Au solute atom at the [001] symmetric tilt Σ5 (210) grain boundary in face-centred cubic Cu (one solute per 0.86 nm² of GB, occupying the most loosely packed Cu site) was studied in r2SCAN (remark: this method missed its lab check), where its segregation energy from a substitutional site in bulk Cu (negative if bound) equals -0.61 eV.
Within PBEsol, interfacial Au in the Cu(111)/N-TiN(111) coincidence interface (N-terminated TiN) (1 solute per 0.66 nm², 4:3 surface unit cell match, twist angle 30°, TiN strain -2.4% and -2.4%) (remark: not checked against measurements; an idealized interface, with no sites tried inside the TiN) is found to have a segregation energy from a substitutional site in bulk Cu (negative if bound) (most stable site) of -0.03 eV.
Within r2SCAN, Al segregant at the N-terminated Cu(111)/WC-type TaN(0001) coincidence interface (solute occupying the most open Cu site, one per 0.66 nm², surface cells matched 4:3, rotated by 30°, TaN strained -0.6% and -0.6%) (remark: not checked against measurements; an idealized interface, with no sites tried inside the TaN) is found to have a segregation energy from a substitutional site in bulk Cu (negative if bound) of 0.01 eV.
Within r2SCAN, Zr at the coincidence interface of Cu(111) with bcc Ta(110) (substituting for Cu 3.1 Å from the interface plane, one solute atom per 0.78 nm², matched at 14:10 surface cells, rotated by 10.2°, Ta strained by 3.1% and -2.7%) (remark: not checked against measurements; an idealized interface, with no sites tried inside the Ta) is found to have a segregation energy from a substitutional site in bulk Cu (negative if bound) of -0.43 eV.